With LAK on r2SCAN geometries, we obtain for InGaZnO4 (R3m) with Br on 6.25% of the O sites (3.1×10²¹ cm⁻³) (crystal with Ga and Zn in separate layers, periodic array of neutral dopants, site beside 1 Ga and 3 Zn, at the undoped r2SCAN lattice, site symmetry 3m, no spin-orbit coupling) (remark: not checked against measurements; the structure may be peculiar to so small a cell) a Fermi-surface spectral weight of the unfolded band of 64 %, a site-projected band weight on Br (Fermi surface) of 1.0 % and a fraction of the band on the replaced host atom prior to doping, at the Fermi surface of 2.6 %. With TASK on r2SCAN geometries, we obtain for AlAs (F-43m) with 6.25% of the Al atoms replaced by Cd (1.4×10²¹ cm⁻³) (periodic neutral impurities, r2SCAN lattice of the undoped host, spin-orbit coupling neglected) (remark: not checked against measurements) a Fermi-surface spectral weight of the unfolded band of 61 %, a site-projected band weight on Cd (Fermi surface) of 8.2 % and a fraction of the band on the replaced host atom prior to doping, at the Fermi surface of 1.0 %.